* Mn3Al10 (space group P63/mmc): DFT (PBEsol) total magnetization of the cell 3.829 Bohr magnetons, maximum atom-resolved spin moment 0.751 Bohr magnetons
* Zn6S5Se (space group P31m), neutral Zn vacancy (site 2 of 3), 36-atom cell: EV93 (remark: doubtful: the moment doesn't fit the electron count, so bands are partly filled on this k-mesh) total magnetization of the cell 1.425 Bohr magnetons, maximum atom-resolved spin moment 0.273 Bohr magnetons
* InAl2PAs2 (space group P3m1), Sn substituting for Al (site 4 of 4), 1 in 16: DFT-LDA (remark: doubtful) total magnetization of the cell 0.462 Bohr magnetons, maximum atom-resolved spin moment 0.096 Bohr magnetons
* orthorhombic Al₄ZrTiO₁₀ (space group Amm2), neutral Al monovacancy (site 1 of 2), 48 atoms per supercell: rVV10 total magnetization of the cell 3.001 Bohr magnetons, maximum atom-resolved spin moment 0.606 Bohr magnetons
* rhombohedral In₂Al₂P₃As (space group R3m), S dopant on an As site (next to 3 Al and 1 In), on 1 of 6 sublattice sites: HSE06 hybrid DFT (remark: doubtful) total magnetization of the cell 1 Bohr magnetons
* post-perovskite MgGeO3 (space group Cmcm), Mn substituting for Mg, 1 in 6: mBJ total magnetization of the cell 5 Bohr magnetons, maximum atom-resolved spin moment 4.535 Bohr magnetons
* rhombohedral Al₆N₅As (space group R3), Er dopant on an Al site (site 2 of 4), on 1 of 12 sublattice sites: PBEsol+SOC (remark: doubtful) total magnetization of the cell 2.842 Bohr magnetons, maximum atom-resolved spin moment 2.586 Bohr magnetons, maximum absolute m_orb over all atomic sites 3.021 Bohr magnetons
* monoclinic BaAg₂TiF₈ (space group P2/m), In dopant on a Ti site, on 1 of 4 sublattice sites: r2SCAN meta-GGA total magnetization of the cell 1 Bohr magnetons, maximum atom-resolved spin moment 0.136 Bohr magnetons
* MgTa2O6 (space group P42/mnm), As substituting for O (site 2 of 2), 1 in 24: DFT (PBEsol) total magnetization of the cell 1 Bohr magnetons, maximum atom-resolved spin moment 0.385 Bohr magnetons
* NbVO5 (space group Pnma), Zr substituting for Nb, 1 in 4: SCAN+rVV10 (remark: doubtful) total magnetization of the cell 0.500 Bohr magnetons, maximum atom-resolved spin moment 0.253 Bohr magnetons
* triclinic H₄Mn₂P₂SO₉ (space group P1), well-separated dopants: vdW-DF-cx (remark: not the ground state) total magnetization of the cell 16 Bohr magnetons, maximum atom-resolved spin moment 3.623 Bohr magnetons
* rhombohedral Sn₂GeSi₃N₈ (space group R3m), In dopant on a Sn site (6-fold site), on 1 of 4 sublattice sites: DFT (PBEsol) (remark: doubtful: the moment doesn't fit the electron count, so bands are partly filled on this k-mesh) total magnetization of the cell 0.885 Bohr magnetons, maximum atom-resolved spin moment 0.108 Bohr magnetons
* CuSO₄ (copper(II) sulfate), Cl dopant on an O site (1-fold site) in a sheet, on 1 of 16 sublattice sites: r2SCAN+D3(BJ)-ATM (remark: not the ground state) total magnetization of the cell 3 Bohr magnetons, maximum atom-resolved spin moment 0.604 Bohr magnetons
* trigonal SrMnTeO₆ (space group P312), neutral native Sr interstitial, 27 atoms per supercell: r2SCAN meta-GGA total magnetization of the cell 11 Bohr magnetons, maximum atom-resolved spin moment 3.393 Bohr magnetons
* tetragonal In₃Ga₃Al₂P₈ (space group P-4), neutral antisite P on the Ga sublattice (site 2 of 2), 32 atoms per supercell: r2SCAN meta-GGA (remark: doubtful) total magnetization of the cell 0.222 Bohr magnetons, maximum atom-resolved spin moment 0.032 Bohr magnetons
* open-framework silicon (Si24), substitutional Zn (site 1 of 3), on 1 of 60 sublattice sites: DFT-LDA (remark: doubtful: the moment doesn't fit the electron count, so bands are partly filled on this k-mesh) total magnetization of the cell 0.961 Bohr magnetons, maximum atom-resolved spin moment 0.405 Bohr magnetons
* trigonal In₃Se₂S (space group P3m1), neutral antisite In on the Se sublattice (site 4 of 4), 48 atoms per supercell: rVV10 (remark: doubtful: the moment doesn't fit the electron count, so bands are partly filled on this k-mesh) total magnetization of the cell 0.555 Bohr magnetons, maximum atom-resolved spin moment 0.072 Bohr magnetons
* AgC2N3 (space group Pnma), Mo substituting for Ag, 1 in 8: SCAN+rVV10 total magnetization of the cell 4.999 Bohr magnetons
* Mg2Ge3O8 (space group P63mc), neutral Mg vacancy (6-fold site), 26-atom cell: r2SCAN meta-GGA total magnetization of the cell 2 Bohr magnetons, maximum atom-resolved spin moment 0.373 Bohr magnetons
* chalcopyrite CdGeP2 (space group I-42d), V substituting for Cd, 10% V: r2SCAN+D3(BJ)-ATM total magnetization of the cell 3 Bohr magnetons, maximum atom-resolved spin moment 2.238 Bohr magnetons
* monoclinic Hf₂Ge₃SiN₈ (space group Cm), In dopant on a Ge site (3-fold site), on 1 of 6 sublattice sites: BLYP (remark: doubtful: the moment doesn't fit the electron count, so bands are partly filled on this k-mesh) total magnetization of the cell 0.875 Bohr magnetons, maximum atom-resolved spin moment 0.093 Bohr magnetons
* Mg3Zn3S4Se2 (space group P3m1), Al substituting for Zn (site 2 of 3), 1 in 12: HSE06 hybrid DFT (remark: doubtful) total magnetization of the cell 0.000 Bohr magnetons, maximum atom-resolved spin moment 0.000 Bohr magnetons
* orthorhombic InAl₂NP₂ (space group Imm2), Cd dopant on an In site, on 1 of 5 sublattice sites: r2SCAN meta-GGA (remark: doubtful) total magnetization of the cell 0.258 Bohr magnetons, maximum atom-resolved spin moment 0.019 Bohr magnetons
* stannite Cu2CdSiTe4 (space group I-42m), Ga substituting for Cu, 1 in 8: DFT (PBEsol) (remark: doubtful) total magnetization of the cell 0.456 Bohr magnetons, maximum atom-resolved spin moment 0.079 Bohr magnetons
* orthorhombic GaAl₅P₃Sb₃ (space group Pmm2), neutral antisite Ga on the P sublattice (site 2 of 2), 24 atoms per supercell: HLE16 (remark: doubtful: the moment doesn't fit the electron count, so bands are partly filled on this k-mesh) total magnetization of the cell 1.777 Bohr magnetons, maximum atom-resolved spin moment 0.365 Bohr magnetons
* monoclinic LiLa₂SbO₆ (space group P2₁/c), neutral La monovacancy, 40 atoms per supercell: GAM total magnetization of the cell 3 Bohr magnetons, maximum atom-resolved spin moment 0.544 Bohr magnetons
* monoclinic CsRbAuP (space group P2₁/m), neutral Rb monovacancy, 32 atoms per supercell: DFT (PBEsol) (remark: doubtful: the moment doesn't fit the electron count, so bands are partly filled on this k-mesh) total magnetization of the cell 0.750 Bohr magnetons, maximum atom-resolved spin moment 0.061 Bohr magnetons
* breyite (calcium metasilicate) (space group P-1), Cu dopant on a Ca site (site 3 of 3), on 1 of 6 sublattice sites: SOGGA total magnetization of the cell 0.999 Bohr magnetons, maximum atom-resolved spin moment 0.578 Bohr magnetons
* gamma-sodium molybdate, vanadium dopant on a Mo site, on 1 of 4 sublattice sites: TASK total magnetization of the cell 1 Bohr magnetons, maximum atom-resolved spin moment 0.257 Bohr magnetons
* tetragonal Ba₂CaCr₂O₆ (space group I4/mmm), neutral Cr monovacancy, 44 atoms per supercell: r2SCAN+rVV10 total magnetization of the cell 18 Bohr magnetons, maximum atom-resolved spin moment 2.420 Bohr magnetons
* tetragonal FeGa₅ (space group I4/mcm), Si dopant on a Ga site (2-fold site), on 1 of 20 sublattice sites: HSE12s (remark: doubtful) total magnetization of the cell 10.06 Bohr magnetons
* NaFeSO4F (space group P-1), H substituting for O (site 4 of 4), 1 in 16: mBEEF total magnetization of the cell 1 Bohr magnetons, maximum atom-resolved spin moment 3.690 Bohr magnetons